DFT results

1. zinc telluride, pair made of aluminum on the zinc site and a hydrogen interstitial, charge 0, C3v symmetry: PBEsol at r2SCAN's lattice d(Al–H) at the defect (64-atom host supercell, 1 k-point) 1.635 Å